Computed values

We ran r²SCAN on Sc3MgRh4 in R-3m and found that its B0 is 144 GPa.
When tetragonal Ba-Ca-Zn compound BaCaZn in P4/nmm is calculated with r²SCAN+rVV10, the B0 is 20 GPa.